Computed values

trigonal ZrV4Se10 (space group #164) | rVV10 | density of electronic states g(E) within roughly 0.4 eV on either side of the Fermi level 0.703 states/eV per atom | spin polarization around the Fermi energy 64.00 % | maximum atom-resolved spin moment 1.213 Bohr magnetons
MgHgZn2Te4 (space group Aem2) | r²SCAN-L (remark: doubtful: it includes the strain energy of another functional's geometry) | formation energy per atom -0.5 eV atom⁻¹
SnSiN2 (space group P-6m2) | r²SCAN+D3(BJ) | cell volume per atom 14 Å^3/atom
cubic Cr3Co (space group #223) | LDA (VWN) | density of electronic states g(E) within roughly 0.2 eV on either side of the Fermi level 1.605 states/eV per atom | spin polarization around the Fermi energy -5.27 % | maximum atom-resolved spin moment 0.507 Bohr magnetons
Ho2CN2O2 (space group P-3m1), at 20 GPa | PBEsol+SOC | calculated energy band gap 0.3 eV
rhombohedral HfNb2Si2C5 (space group #160) | GGA-PBEsol | cell volume per atom 13 Å^3/atom
monoclinic Sr2BiNbO6 (space group #12) | HSE06 hybrid DFT | density 6.472 g cm⁻³ | mean NN distance 2.123 Å | lattice parameter a 10.13 Å | b-axis lattice constant 5.914 Å | c-axis lattice parameter 5.955 Å | conventional unit cell angle β 124.4 deg
monoclinic Hg4Se3S (space group #8) | MVS | directionally averaged hole effective mass (harmonic mean) 0.718 mₑ | 50th-percentile optical transition energy 5.106 eV